Simulation summary

crystal; symmetry; system; method; remark; result; observed
WZ InP; -; -; r2SCAN; -; "c33 136.7 GPa; c44 28.60 GPa; Poisson's ratio (Hill) 0.285; Vickers hardness predicted by an empirical model 5.200 GPa; vL (polycrystal) 4.931 km s⁻¹; transverse elastic wave velocity in the polycrystal 2.705 km s⁻¹"; "InP (F-43m): longitudinal speed of sound 5.13 km/s; InP (zinc blende, F-43m): microindentation hardness 430 kgf/mm² (20 g load, PMT-3 microhardness tester); InP (zincblende, F-43m): Poisson's ratio 0.369 (300 K, stress and strain within {111} plane; derived from measured elastic constants, ultrasonic wave velocity), transverse speed of sound 3.1 km/s (300 K)"
RuCoNi2Si8; P4mm, No. 99; -4.5% isotropic strain within the (100) plane; PET-OMat-S (machine-learned potential); -; "ΔE vs. the undeformed cell 40.50 meV per atom; average in-plane stress (tensile positive) -11.52 GPa"; -
EuGaO3; C2/m, No. 12; -; PBEsol; without LO-TO splitting; highest-frequency Γ mode without LO–TO splitting 624 cm^-1; -
TaNb2C3; P-6m2, No. 187; +2.4% isotropic strain within the (0001) plane; PBE; -; DOS near EF (about ±0.4 eV) 0.439 states/eV per atom; -
AuGaSSe; R3m, No. 160; -; optB88-vdW; -; calculated bandgap energy 0.00 eV; -
TlAl2CAs; P4mm, No. 99; -; rev-vdW-DF2; doubtful; DOS near EF (about ±0.2 eV) 0.099 states/eV per atom; -
Ba2ZrHfO6; Fm-3m, No. 225; -; PBEsol; -; electron effective mass 0.48 m₀; -
Sb2Te3; R-3m; at 8 GPa; PET-OMAD-S+D3(BJ) (machine-learned potential); -; softest optical mode frequency at q = 0 (negative if unstable) 72.50 cm^-1; -
Pb2SSe; Amm2; -; r2SCAN+rVV10; doubtful; electron effective mass 0.23 m₀; -
Pb2TiRuO6; Pmm2, No. 25; +1.6% isotropic strain within the (001) plane; vdW-DF-cx; -; max. atomic spin moment ms 0.246 μB; -
Pt2PdNiGe4; Pm, No. 6; -; PBEsol; -; "distance from germanium to the closest atom in its first coordination shell 2.405 angstrom; longest Ge bond length in the first coordination shell 2.885 angstrom"; -
rhombohedral BaTiO3; -; -; PBEsol; -; calculated bandgap energy 2.24 eV; BaTiO3 (perovskite, P4mm): band gap 3.3 eV (approximate)
FePtNi2; F-43m, No. 216; -; MACE-MPA-0 (machine-learned potential); -; "c11 154.2 GPa; c12 227.9 GPa; c44 112.5 GPa"; -
AlP; F-43m, No. 216; in the unit cell of AlAs; TPSS; -; bulk elastic modulus 51 GPa; unstrained AlP (F-43m): bulk modulus 95 GPa
ClF3; Cmc21, No. 36; -; LDA; doubtful: this method may have relaxed the cell to another structure than the given one; calculated bandgap energy 2.07 eV; -
HgTi3; Pm-3m, No. 221; -; PET-OMAD-S (machine-learned potential); -; bulk elastic modulus 120 GPa; -
MoWRu4Co2; P-6m2, No. 187; -; PBE; -; atomic volume 13.7 A^3/atom; -
HfTaC2; Cm; on the lattice of HfZrC2; r2SCAN; -; DOS near EF (about ±0.4 eV) 0.261 states/eV per atom; -
SnGe; F222; -2.4% biaxial strain in the (100) plane; GFN1-xTB (tight binding); -; "ΔE vs. the undeformed cell 16.12 meV per atom; average in-plane stress (tensile positive) -5.636 GPa"; -
SnGeSiN4; Pm, No. 6; -; PBE; doubtful; formation energy -0.19 eV per atom; -
Na4AsBr; I4/mmm, No. 139; -; HSE03; doubtful: the step to a band edge, which was taken from another method's bands, may not hold here; calculated bandgap energy 0.00 eV; -
LiBaFeF6; P-31c, No. 163; -; PBE+U; -; formation energy -3.35 eV per atom; -
TaP; P-6m2, No. 187; -; PET-MAD-S 1.6 (machine-learned potential); -; atomic volume 15.7 A^3/atom; -
InAl6Sb7; R3m; on the lattice of InGa6Sb7; PBE; -; hole effective mass (harmonic mean over directions) 0.179 m₀; -